| Compound | Symmetry | System | Method | Remark | Result |
|---|---|---|---|---|---|
| Ga4AlAs5 (gallium aluminum arsenide) | Imm2, #44 | uniaxially strained by -2.25% along [100], zero transverse strain | GGA-PBEsol | - | hole effective mass (harmonic mean over directions) 0.111 m_e; axial stress under uniaxial loading (tensile positive) -3.194 GPa |
| YAl3O6 | C2/m | - | vdW-DF-cx | doubtful | hole effective mass (harmonic mean over directions) 1.742 m_e |